Compound; Space group; Method; Direct absorption edge (α = 1 μm⁻¹) [eV]; Calculated excess of the optical onset over the energy gap [eV]; Direct absorption edge (α = 10 μm⁻¹) [eV]; Direct absorption coefficient at 589 nm [per μm]; Photovoltaic efficiency limit of a 0.5 μm film from direct optical transitions [%]
TaNa2FrSe4; I-42m; r2SCAN+rVV10 shifted to the HSE06 gap; 2.94; 0.01; 3.28; 0.00; 5.3
CsUO2(SeO3)Cl; P21/c; r2SCAN shifted to the HSE06 gap; 4.22; 0.12; 4.68; 0.00; 0.0
Np2MgCaO8; Cmmm; r2SCAN shifted to the HSE06 gap; 4.12; 0.89; 4.23; 0.00; 0.4
Na2MnU2(C2O4)6·4H2O; P-1; r2SCAN+U shifted to the HSE06 gap; 3.45; 0.36; 5.70; 0.00; 1.7
MnBiFrCl6; P312; r2SCAN+U+rVV10 shifted to the HSE06 gap; 4.84; 0.08; 5.27; 0.00; 0.0
TiSr2S8O28; P2_1/c; r2SCAN shifted to the HSE06 gap; 4.29; 0.75; 4.52; 0.00; 0.1
Sr2SnO4; Cmce; r2SCAN shifted to the HSE06 gap; 4.90; 0.29; 5.63; 0.00; 0.0
Zn2HgCs3F9; P-3m1; r2SCAN shifted to the HSE06 gap; 5.15; 0.95; 5.73; 0.00; 0.0
Cs2Ge2S5; C2/c; r2SCAN+rVV10 shifted to the HSE06 gap; 3.84; 0.16; 3.99; 0.00; 0.2
C9H7FO2S; P-1; r2SCAN+rVV10 shifted to the HSE06 gap; 5.20; 0.09; 5.23; 0.00; 0.0
ZnAsF7; Imma; r2SCAN shifted to the HSE06 gap; 7.34; 1.00; 7.98; 0.00; 0.0
NaPbB5O9; P21/c; r2SCAN shifted to the HSE06 gap; 5.97; 0.03; 6.42; 0.00; 0.0
ZnCa3O4; P4/mmm; r2SCAN shifted to the HSE06 gap; 4.30; 0.32; 4.87; 0.00; 0.0
TaRbTeO6; Imma; r2SCAN shifted to the HSE06 gap; 4.69; 0.58; 5.08; 0.00; 0.0
ZnLiRbS2; I-4m2; r2SCAN shifted to the HSE06 gap; 3.73; 0.03; 4.45; 0.00; 0.5
NpCdO4; Cmmm; r2SCAN shifted to the HSE06 gap; 4.12; 0.86; 4.25; 0.00; 0.3